First-principles data

- Mg2RhIr (Imm2): DFT (PBE) magnetization M 0.00 μB/atom
- B2C2Y (P4/mbm, No. 127): r2SCAN meta-GGA magnetization M 0.00 μB/atom